C$_{4}$H$_{5}$N$_{3}$Se (space group P-1), at the lattice parameters of C$_{4}$H$_{5}$N$_{3}$S; LDA (remark: doubtful); reciprocal of the direction-averaged inverse hole effective mass 3.003 m₀
C$_{8}$H$_{12}$ (space group C2/c); PBEsol+D3(BJ) (remark: doubtful); reciprocal of the direction-averaged inverse hole effective mass 4.870 m₀
SrZrSe$_{3}$ (strontium zirconium selenide) (space group Pnma); PBEsol (remark: doubtful: the gap is so narrow that the bands may be inverted); reciprocal of the direction-averaged inverse hole effective mass 0.500 m₀
ordered OsSbTe$_{0.5}$S$_{0.5}$ (space group P-1), -3.6% strain along the [010] axis, no transverse cell relaxation; r2SCAN; reciprocal of the direction-averaged inverse hole effective mass 0.607 m₀; strain energy E$_{s}$ 23.02 meV per atom; σ (uniaxial, tension positive) -10.20 GPa
PbSn$_{5}$Te$_{6}$ (space group C2/m); HSE06 (remark: doubtful); reciprocal of the direction-averaged inverse hole effective mass 0.052 m₀
β-TeO2 (space group Pbca), +0.8% uniaxial strain along [001]; rev-vdW-DF2 (remark: doubtful); reciprocal of the direction-averaged inverse hole effective mass 0.901 m₀
C$_{10}$H$_{8}$Br$_{2}$Cl$_{2}$P$_{2}$Pt (space group P-1); rVV10 (remark: doubtful); reciprocal of the direction-averaged inverse hole effective mass 3.228 m₀
C$_{6}$H$_{10}$S$_{2}$ (space group P2$_{1}$/c), under biaxial strain of +1.5% in the (001) plane, other dimensions fixed; rVV10; reciprocal of the direction-averaged inverse hole effective mass 1.491 m₀; strain energy E$_{s}$ 0.325 meV per atom; mean biaxial stress (tension positive) 0.310 GPa
AgBiOSe (space group P4/nmm); r2SCAN; reciprocal of the direction-averaged inverse hole effective mass 0.456 m₀
Br$_{6}$CdCs$_{2}$Pd (space group I4/mmm); LDA (remark: doubtful); reciprocal of the direction-averaged inverse hole effective mass 1.717 m₀
Cl$_{6}$Fr$_{2}$Te (space group Fm-3m), ε$_{biax}$ = +2.4% in the (110) plane; PBEsol (remark: doubtful); reciprocal of the direction-averaged inverse hole effective mass 2.306 m₀
ilmenite-type cadmium metastannate, +1.2% [1-100] uniaxial strain; r2SCAN (remark: doubtful); reciprocal of the direction-averaged inverse hole effective mass 2.858 m₀
CF$_{4}$ (carbon tetrafluoride) (space group Cmc2$_{1}$), P = 1 GPa; r2SCAN+D3(BJ) (remark: doubtful); reciprocal of the direction-averaged inverse hole effective mass 6.371 m₀
Cd3MgS2Te2 (space group Pmm2); r2SCAN; reciprocal of the direction-averaged inverse hole effective mass 0.343 m₀; shear modulus (VRH average) 15.36 GPa; Hill-averaged Young's modulus 41.69 GPa; Poisson's ratio from the Hill-averaged bulk and shear moduli 0.357; longitudinal wave velocity of the polycrystalline aggregate 3.794 km/s
Ag$_{2}$MgS$_{4}$Sn (space group I-42m); MS1; reciprocal of the direction-averaged inverse hole effective mass 0.477 m₀
ordered PbHg$_{3}$Se$_{2}$Te$_{1.5}$S$_{0.5}$ (space group Fmm2), at the lattice parameters of Pb$_{2}$Cd$_{6}$Se$_{4}$Te$_{3}$S; PBEsol (remark: doubtful); reciprocal of the direction-averaged inverse hole effective mass 0.273 m₀